1. reaction Mo(CH2CHCH2)Cp(CO)2* → MoCp(CO)2* + CH2CHCH2* on Mo(110) precovered with 1.7 CH2CHCH2 per nm², A = 1.75 nm²: r2SCAN+rVV10//rev-vdW-DF2 (remark: the same calculation in rev-vdW-DF2 missed its lab check on clean surfaces' barriers; the clean surface's value is doubtful) energy of the transition state less that on the clean surface, both relative to the gas 0.57 eV
2. reaction Ru(C6H6)(chd)* → Ru(C6H6)* + chd* on Ru(0001) precovered with 7.5 NH per nm², 1.59 nm² cell, chd: 1,3-cyclohexadiene: optB88-vdW//rev-vdW-DF2 (remark: the same calculation in rev-vdW-DF2 missed its lab check on clean surfaces' barriers; the clean surface's value is doubtful; DFT didn't follow the whole path; it binds differently on the clean surface) energy of the transition state less that on the clean surface, both relative to the gas 1.24 eV